Computed values

Crystal  Space group  System  Method  Electronic density of states near the Fermi level (within about 0.4 eV) [states/eV per atom]
Be3Nb  R-3m  neutral niobium monovacancy (16-fold site), supercell size: 48 atoms  HSE06  0.263
Hf2NbC3  P-3m1  substitutional titanium impurity at the hafnium site, site fraction 1/8  PBEsol  0.256
Mg4Pd3In  P4/mmm  neutral indium-on-palladium antisite (site 1 of 3), supercell size: 32 atoms  r2SCAN  0.305
ZrWN2  P-6m2  -  GAM  0.401